compound, symmetry, case, theory, remark, result
"H-covered Si(001)-2×1, with its top three layers of Ge", -, "reaction H* + H* → H2(g) (recombinative desorption; both atoms leave one Ge atom) with both atoms from the first of two neighbouring top atoms that aren't dimerised (GeH-H and GeH-H), 2.36 nm² cell", ωB97M-V//r2SCAN+rVV10 with a CCSD(T) cluster correction, r2SCAN+rVV10 missed its lab check on barriers, activation barrier 1.83 eV; reverse barrier (from the adsorbed products) 0.56 eV
beta-Si3N4, P63/m, "Mn on Si's site, net spin 2 μB at charge +1 and 3 μB at charge 0", r²SCAN, this method missed its lab check, transition level above valence band (+1/0) 0.49 eV; transition level below conduction band (+1/0) 4.50 eV
gas-phase ion-pair formation e⁻ + V(iPr)Cl3 → V(iPr)Cl2⁺ + Cl⁻ + e⁻, -, -, PBE0-D3(BJ)//ωB97X-D3(BJ), not checked against measurements, thermochemical threshold energy at 0 K 7.82 eV
reaction Cu(cod)* → Cu(cyclo[CH2CH2CHCHCH2CHCHCH])* + H* on Cu(111), -, "cod: 1,5-cyclooctadiene", rev-vdW-DF2, this method puts whole depositions too far uphill, reaction energy (each species adsorbed separately) 0.87 eV
trigonal Ta2C, P-3m1, "H_i center, ground-state site, H source gas: H2", r2SCAN+rVV10 on rescaled r2SCAN geometries, not checked against measurements, solution energy (without zero-point energy) -0.25 eV; solution energy (with zero-point energy from r2SCAN) -0.14 eV
low-density amorphous structure of InGaZnO4 at 5.53 grams per cubic centimetre, -, "O atom (bonded to 3 In and 1 Zn; 2.65 Å from the defect) at an O vacancy holding one H (charge +1; as H on metal; the missing O was bonded to 3 In and 1 Zn; nearest metals In at 1.8 Å, In at 2.5 Å, In at 2.8 Å, In at 2.9 Å and Zn at 3.0 Å)", LAK on r2SCAN geometries, "such values missed their lab check; a learned potential made the glass; the sign means little, as η is near 1", quadrupole coupling C_Q of ¹⁷O -2.88 MHz
gaseous NFCl2, -, name: dichlorofluoroamine, CCSD(T)//ωB97X-D3(BJ), "not checked against measurements; not a one-electron transition, so may not be a spectrum's first strong band", anion vertical detachment energy (the anion is in loosely held pieces) 3.62 eV
gas-phase dissociation BMe2(OtBu)⁺ → BMe(OtBu) + CH3⁺, -, -, ωB97M-V//ωB97X-D3(BJ), not checked against measurements, dissociation energy at 0 K 4.91 eV
hexagonal Ti5Si3, P63/mcm, N_i center, LAK + defect scattering theory, "not checked against measurements; only the initial slope, as a whole at.% may add far less; may not be converged with the cell's size", residual resistivity in the dilute limit (averaged over directions) 17.9 μΩ cm per at.%
gas-phase reaction Sc(N(CH3)2)3 → Sc(N(CH3)2)2 + N(CH3)2, -, -, a collision-limit estimate on CCSD(T)//PBE0-D3(BJ) with Lindemann falloff, not checked against measurements, "log10 of an upper bound on the rate constant in s⁻¹ (300 °C, in 100 Pa of N2) -14.3"
clean Cu2O(111) slab, -, surface Cu atom (bonded to O; 1.2 Å below the surface's top heavy atom; one of 4 alike), PBEsol ΔSCF on r2SCAN+rVV10 geometries, "its lab check passed, but had no case like this; another termination may be more stable; the surface is metastable, as it has a lower form; its calibration, in a metal, may not carry over; less sure for a transition metal in a compound", "core-level Cu 2p3/2 binding energy (from the vacuum level, calibrated to one measured line) 937.51 eV"
"In-Ga-Zn oxide (amorphous, 1:3:6 metal atomic ratio)", -, "O atom (bonded to 1 Ga and 2 Zn; 3.24 Å from the defect) at an O vacancy (charge +2; the missing O was bonded to 1 In, 2 Ga and 1 Zn; nearest metals Zn at 2.3 Å, In at 2.6 Å, Ga at 2.8 Å, Ga at 2.9 Å and Ga at 3.1 Å)", r²SCAN, "not checked against measurements; a learned potential made the glass; without the cell's charged background, about 0.2 eV higher per unit of positive charge; with the core hole its sign may differ", initial-state O 1s binding-energy shift (relative to its element's mean in the defect-free film) 0.18 eV; initial-state O 1s binding-energy shift (relative to the same atom without the defect) 0.19 eV
the reaction AlI2* + CuI* → AlI3* + Cu* on Al-terminated θ-CuAl2(001), -, -, RPBE//rev-vdW-DF2, "the saddle is only one stage's, and another may be higher; DFT didn't follow the whole path", activation barrier from the separately adsorbed reactants 0.55 eV
methylated silica glass (SiCOH) with equal numbers of methyl groups and Si atoms (simulation cell Si22C22O33H66), -, "reaction Si-CH3 + NH3 → Si-NH2 + CH4 of one molecule with one Si-CH3 bond, one bond selected for low ETS, r = 1.84 Å, θ(Si–C–X) = 110°/111°/113°, nearest neighbors of attacked Si: 3 O and 1 C, of leaving C: 3 H and 1 Si", transition-state theory on r2SCAN+rVV10, not checked against measurements; the glass is a bond-switching model; no tunnelling or back reaction, "log10 of the prefactor in s⁻¹ (including the zero-point term, 25 °C) 14.0; log10 of the rate constant in s⁻¹ (once the molecule is beside the bond, 400 °C) -2.8; log10 of the rate per bond in s⁻¹ (in equilibrium with the gas at 1 bar, 400 °C) -8.8; log10 of the prefactor in s⁻¹ (including the zero-point term, 400 °C) 12.8; log10 of the rate constant in s⁻¹ (once the molecule is beside the bond, 900 °C) 3.5; log10 of the rate per bond in s⁻¹ (in equilibrium with the gas at 1 bar, 900 °C) -2.5"
cubic Mo, Im-3m, Au replacing Mo at the coherent twin interface with (112) twin plane, RPBE on r2SCAN geometries, not checked against measurements, "segregation energy (on the site nearest the fault plane, negative if bound) -0.446 eV; segregation energy (on the lowest site near the fault, negative if bound) -0.503 eV"
P21/c monoclinic phase of HfO2 with Al dopants at 6.25% of cation sites and charge-neutralizing O vacancies at 1.56% of sites, -, "σ = 0, single SQS configuration, Hf30Al2O63", r²SCAN, not checked against measurements, energy relative to the polar Pca21 phase -59.0 meV per formula unit
amorphous Ru50Ta50 with one Ta atom replaced by Ir, -, site-averaged, r²SCAN, a learned potential made the glass, Bader charge of Ir -1.04 e; Bader volume of Ir 19.4 Å³; magnetic moment of Ir 0.0 μB; distance from Ir to its nearest atom 2.58 Å
"TiN (100), bare", -, "reaction RuCp2 → C10H9Ru* + H* (by C-H scission, with the H going to the surface's N; RuCp2 = bis(cyclopentadienyl)ruthenium) at a full inhibitor layer of butanal (bound by butanal → C4H7O* + ½ H2; 5.6 per nm²), cell footprint 1.78 nm², gas pressure set to 10 Pa", transition-state theory on optB88-vdW//r2SCAN+rVV10, "not checked against measurements; a spectator ligand has slipped on or left its metal; an unconfirmed saddle; the inhibitors move aside, over an unknown barrier; the product can fall back, so it assumes a further step that takes 1 s; with estimated vibrations", "log10 of the net rate per site in s⁻¹, ignoring competing reactions (150 °C) -43.9; log10 of the net rate per site in s⁻¹, ignoring competing reactions (250 °C) -37.9; log10 of the net rate per site in s⁻¹, ignoring competing reactions (350 °C) -33.7"
gaseous CrO2Cl, -, name: chlorodioxochromium, r2SCAN-D4//ωB97X-D3(BJ), not checked against measurements; the double hybrid and the other functionals disagree, vertical ionization energy 10.62 eV; adiabatic ionization energy 10.34 eV; vertical electron affinity 2.70 eV; adiabatic electron affinity 3.12 eV
4H polytype of SiC (P6₃mc) in which arsenic occupies 0.781% of the silicon sites (3.8×10²⁰ dopants per cm³), -, "neutral dopants periodically arranged on quasi-cubic sites (4 C neighbors, symmetry 3m), undoped lattice constants from r2SCAN, SOC omitted", TASK on r2SCAN geometries, "not checked against measurements; another form is close in energy, and other methods may prefer it; the Fermi level is uncertain", Fermi level above the conduction band edge 0.240 eV
monoclinic HfO2, P21/c, "As_O center, charge +2, spin 1/2, on the O site with 3 Hf at a mean 2.08 Å, about C1 symmetry, nucleus: O with 1 As at 1.91 Å and 3 Hf at 2.19 to 2.21 Å, 1.91 Å from the atom with the most spin", PBEsol on HSE06 geometries, this charge is never the stable one, isotropic ¹⁷O hyperfine coupling a -18.9 MHz; axial ¹⁷O hyperfine coupling b (A∥ = a + 2b) -9.62 MHz; quadrupole coupling eQVzz/h of ¹⁷O -4.13 MHz; net spin on the atom (in its Voronoi cell) 0.062 electrons
cubic MgO, Fm-3m, "Cl_O center, ground-state structure at each charge state q", HSE, not checked against measurements, "change in formation energy at a hydrostatic volume change of -1.5% (charge +1, Fermi level at the valence band top) 219 meV; change in formation energy at a hydrostatic volume change of +1.5% (charge +1, Fermi level at the valence band top) -213 meV; change in formation energy at -2% biaxial strain in the (001) plane (charge +1, Fermi level at the valence band top) 484 meV; change in formation energy at +2% biaxial strain in the (001) plane (charge +1, Fermi level at the valence band top) -324 meV; change in formation energy at -1% strain under uniaxial stress along [110] (charge +1, Fermi level at the valence band top) 128 meV; change in formation energy at +1% strain under uniaxial stress along [110] (charge +1, Fermi level at the valence band top) -46 meV"
"WCl5 on hydroxyl-covered rutile SnO2 (110) with μ1-OH and bridging OH densities of 4.7 and 4.7 nm⁻², respectively", -, "undissociated, 0.78 molecules/nm²", r2SCAN+rVV10, "the gap nearly closes, so it's sensitive to the cell and method; a bond of the surface opens", nonlocal dispersion term of the adsorption energy -0.54 eV; zero-point energy change on adsorption 0.03 eV; highest harmonic wavenumber of the adsorbate 373 cm-1
"AlN with dual cation substitution by Zn (8.33%) and Si (8.33%) in the layered-hexagonal (h-BN-type) phase, layers held planar", -, "in-plane cell vectors of the wurtzite phase's (0001) plane scaled by -1% biaxial strain, one special quasi-random Al40Zn4Si4N48 cell", r2SCAN+rVV10, not checked against measurements, lattice constant a 3.070 Å; lattice constant c 4.545 Å
parallel bilayer of H-WTe2 on H-MoTe2 in AbA BcB stacking, -, "stacking listed bottom to top, anions in uppercase, layers strained to a common in-plane lattice constant", optB86b-vdW, not checked against measurements, electrostatic potential step (vacuum above minus below) -12.6 mV; interlayer shear mode of rigid layers 14.8 cm-1; interlayer breathing mode of rigid layers 23.1 cm-1
amorphous SiO2 surface bearing 4.1 OH groups per nm², -, "reaction O-[C5H15N2Si]* + MoO2Cl2 → O-MoOCl2(O[C5H15N2Si])* at a full inhibitor layer of tris(dimethylamino)(methyl)silane (bound by SiMe(NMe2)3 + H* → SiC5H15N2* + C2H7N; 1.4 per nm²), less one molecule per cell,, cell footprint 1.45 nm², gas pressure set to 10 Pa", transition-state theory on rev-vdW-DF2//r2SCAN+rVV10, not checked against measurements; one patch of a glass that a learned potential made; the slab has a lower form; with estimated vibrations, log10 of the rate constant of the reaction from the adsorbed state in s⁻¹ (400 °C) -3.3
P21/c monoclinic phase of Hf0.5Zr0.5O2 with Sr dopants at 3.12% of cation sites and charge-neutralizing O vacancies at 1.56% of sites, -, "in-plane cell vectors of the polar phase's (111) plane scaled by +3% biaxial strain, own orientation of lowest energy, one special quasi-random Zr16Hf15SrO63 cell", r2SCAN+rVV10, -, mean Born effective charge of Sr 2.67 e; mean Born effective charge of Hf 5.17 e; mean Born effective charge of Zr 5.24 e; mean Born effective charge of O -2.60 e
3R-type bilayer BN with stacking sequence Ab-Bc, -, "sites labeled bottom to top, uppercase for anions, external vertical field D/ε0, upward taken as positive, frozen geometry, potential in the vacuum above minus that below, external linear potential removed", rev-vdW-DF2, not checked against measurements, electrostatic potential step at 2 V/nm 973.0 mV
zinc blende GaAs, -, "Ti_Ga center, ground-state structure at each charge state q", DD-r2SCAN, -, "relaxation volume (charge -1, Fermi level at the valence band top) 8.0 Å³; relaxation volume (charge -1, Fermi level at the conduction band bottom) -10.3 Å³; slope of the formation energy with tensile biaxial strain in the (001) plane (charge -1, Fermi level at the valence band top) -43 meV/%; slope of the formation energy with tensile strain under uniaxial stress along [110] (charge -1, Fermi level at the valence band top) -21 meV/%"
"aqueous conversion of [AsO2(HO2)(OH)]⁻ (tetrahedral, singlet, ligand bound by 1 O, protonated at O) to [AsO(HO2)(OH)3]⁻ (trigonal bipyramidal, singlet, ligand bound by 1 O, protonated at O)", -, "balanced by liquid water; ligand, in any protonation state: peroxide", ωB97M-V/SMD//B3LYP-D4 with no outer waters, not checked against measurements, standard Gibbs energy change at 25 °C 27.0 kJ/mol
"In-Ga-Zn oxide (amorphous, 4:1:1 metal atomic ratio)", -, "In atom (with a share of the trapped electrons; neighbours O at 2.13, 2.14, 2.18 and 2.49 Å; nearest metal In at 2.82 Å; 5.17 Å from the defect) at interstitial H (charge -1; as a hydroxyl; nearest metals In at 2.4 Å, Zn at 2.5 Å, In at 2.5 Å, In at 2.8 Å and In at 2.9 Å)", r²SCAN, "such values missed their lab check, which had only other elements; a learned potential made the glass; metals trap two of the electrons, and in HSE06 such forms are almost never as stable as charge +1; includes a lasting rearrangement of the glass; the sign means little, as η is near 1", quadrupole coupling C_Q of ¹¹⁵In -205 MHz; field-gradient asymmetry η 0.95
bare C54-TiSi2(001), -, "F atom (bonded to W; F-W 1.90 Å) of intact adsorbed WF6, coverage 0.64 per nm²", RPBE ΔSCF on r2SCAN+rVV10 geometries, "not checked against measurements; the thin slab distorts; the surface is metastable, as it has a lower form; at best metastable, as a reacted form is lower", "core-level F 1s binding-energy shift (relative to F bonded to W in gaseous WF6, after adding the adsorbate-free surface's work function) -6.55 eV"